DFT results

Crystal, Space group, Case, Theory, Remark, Result
LiAuS(010) slab, #70, "outermost layer S, subsurface a half layer of Li and 2 Au, from the bulk band edges", DFT (r2SCAN), -, conduction band minimum below the vacuum level 3.81 eV
CuGaSeS(010) slab, #9, "outermost layer GaSeS, subsurface Cu, from the bulk band edges", DFT (r2SCAN), -, IP 5.16 eV
GeS₂, #137, "substitutional Yb on the Ge site, growth conditions giving the lowest defect formation energy", r²SCAN+rVV10 with HSE06 band edges, further charges may be stable, "formation energy (charge 0, Fermi level at VBM) 2.46 eV; formation energy (charge -1, Fermi level at VBM) 3.18 eV; formation energy (charge -2, Fermi level at VBM) 5.42 eV"
Hf₂Al₄C₅(10-11) slab, #166, "outermost layer C, subsurface Hf", DFT (r2SCAN), -, vacuum work function 4.34 eV
sulvanite Cu3VS4, P-43m, "interstitial H, in the growth that favours it most", r²SCAN with HSE06 band edges, -, defect formation energy at mid-gap 1.95 eV
ScMn6Ge6, P6/mmm, "(10-11) surface, ending in 2 Ge over 3 Mn", DFT (r2SCAN), -, "Mn magnetic moment (topmost sites, within atomic spheres) 3.56 Bohr magnetons"
CoCrF₅(010) slab, #71, "outermost layer F, subsurface CoCrF₃", r²SCAN+U, -, "Co magnetic moment (topmost sites, within atomic spheres) 2.62 Bohr magnetons; Cr magnetic moment (topmost sites, within atomic spheres) 2.34 Bohr magnetons"
Co3Ga, Fm-3m, "(110) surface, ending in Co3Ga over Co3Ga", DFT (r2SCAN), -, surface formation energy 1.90 J/m^2
AgCuAl₂S₄, #121, missing Ag atom, r²SCAN with HSE06 band edges, -, E(0/−1) - E_VBM 0.25 eV; E_CBM - E(0/−1) 2.33 eV
Hf3ZrO8, I-42m, "(114) surface, ending in half a plane of O over half a plane of O and HfZr and, on the other side, ending in half a plane of O over half a plane of O and 2 Hf", DFT (r2SCAN), -, average surface energy 1.27 J/m^2; energy of occupied surface states above the valence band maximum 1.12 eV; half the trace of the mean surface stress tensor (tensile positive) 4.3 N/m
cubic CaF₂(111) slab, -, "outermost layer F, subsurface Ca, from the bulk band edges", DFT (r2SCAN), -, conduction band minimum below the vacuum level 0.56 eV
SrBi₂O₆, #162, "substitutional Li on the Sr site, assuming phase equilibrium with the bulk decomposition products", r²SCAN with HSE06 band edges, -, defect formation energy at mid-gap 2.69 eV
GeAsSe, #12, "substitutional I on the Se site, growth conditions giving the lowest defect formation energy", r²SCAN+rVV10 with HSE06 band edges, further charges may be stable, "formation energy (charge +1, Fermi level at VBM) 1.14 eV; formation energy (charge 0, Fermi level at VBM) 1.82 eV"
VO2, Pca21, "(010) surface, ending in O over V, O and O, from the bulk band edges", hybrid DFT (HSE06), -, IP 7.70 eV
Ba₆SrZr(BO₃)₆, #148, substitutional La on the Ba site, r²SCAN with HSE06 band edges, -, emission bandwidth at 300 K for hole capture by a center of charge 0 0.74 eV
La₂CuO₄(110) slab, #64, "outermost layer Cu, subsurface La, from the bulk band edges", DFT (r2SCAN), -, conduction band minimum below the vacuum level 2.94 eV